Calculated properties

Within r2SCAN+rVV10, Al2GeSb2 (P-421m, No. 113) is found to have a cell volume per atom of 27.9 Å³ per atom.